Within r2SCAN meta-GGA, TaHfW₃ (space group I4mm) (with the lattice vectors of TaNbW₃) is found to have a nearest-neighbor distance averaged over all atoms of 2.736 angstrom and an average Hf-site bond length (8 nearest neighbors) of 2.846 angstrom.

Ag₂Ga₂STe₃ (space group P3m1) (with the lattice vectors of In₂Ga₂STe₃) was studied in rVV10, where its nearest-neighbor distance averaged over all atoms equals 2.632 angstrom and its average Ag-site bond length (4 nearest neighbors) equals 2.711 angstrom.

Within r2SCAN meta-GGA, Lu2YAlO6 (space group R-3) (on the lattice of La2YAlO6) is found to have a nearest-neighbor distance averaged over all atoms of 2.061 angstrom and an average Lu-site bond length (6 nearest neighbors) of 2.292 angstrom.

Within HSE06 hybrid DFT, Hg₂Zn₃S₅ (space group R3m) (+2% [112̄0] uniaxial strain, lateral dimensions fixed) is found to have a nearest-neighbor distance averaged over all atoms of 2.399 angstrom, a minimum distance from S to its nearest neighbors of 2.346 angstrom and a largest S–ligand distance in the first coordination shell of 2.542 angstrom.

Pt5In (space group P-62m) (+1.6% biaxial strain in the (0001) plane, other dimensions held) was studied in r2SCAN meta-GGA, where its nearest-neighbor distance averaged over all atoms equals 2.822 angstrom, its minimum distance from Pt to its nearest neighbors equals 2.802 angstrom and its largest Pt–ligand distance in the first coordination shell equals 2.983 angstrom.

Within r2SCAN meta-GGA, CuPt-ordered InGaP₂ (under biaxial strain of +3% in the (101̄0) plane, other dimensions fixed) is found to have a nearest-neighbor distance averaged over all atoms of 2.451 angstrom, a minimum distance from In to its nearest neighbors of 2.536 angstrom and a largest In–ligand distance in the first coordination shell of 2.622 angstrom.

Within HSE06 hybrid DFT, In3GaSe4 (space group Cmcm) (on the lattice of In3GaTe4) is found to have a nearest-neighbor distance averaged over all atoms of 2.633 angstrom and an average Se-site bond length (2 nearest neighbors) of 2.552 angstrom.

SrPbF₆ (strontium hexafluoroplumbate) (space group R3̄) (strained +4.5% in shear between [11̄00] and [112̄0]) was studied in r2SCAN meta-GGA, where its nearest-neighbor distance averaged over all atoms equals 2.112 angstrom, its minimum distance from Pb to its nearest neighbors equals 2.067 angstrom and its largest Pb–ligand distance in the first coordination shell equals 2.074 angstrom.

Within r2SCAN meta-GGA, YLaRu2Sn2 (space group P4mm) (on the lattice of CaLaRu2Sn2) is found to have a nearest-neighbor distance averaged over all atoms of 2.822 angstrom and an average Y-site bond length (10 nearest neighbors) of 3.192 angstrom.

Within r2SCAN meta-GGA, InGa₅P₃As₃ (space group P3m1) (with the lattice vectors of InGa₅P₃Sb₃) is found to have a nearest-neighbor distance averaged over all atoms of 2.517 angstrom and an average As-site bond length (4 nearest neighbors) of 2.571 angstrom.

PbHg₄S₃Se₂ (space group C2/m) (with the lattice vectors of PbCd₄S₃Se₂) was studied in r2SCAN meta-GGA, where its nearest-neighbor distance averaged over all atoms equals 2.767 angstrom and its average Hg-site bond length (6 nearest neighbors) equals 2.806 angstrom.

Within r2SCAN meta-GGA, Na₂PdH₆ (space group Fm3̄m) (+3% [001] uniaxial strain, lateral dimensions fixed) is found to have a nearest-neighbor distance averaged over all atoms of 1.837 angstrom, a minimum distance from H to its nearest neighbors of 1.624 angstrom and a largest H–ligand distance in the first coordination shell of 1.624 angstrom.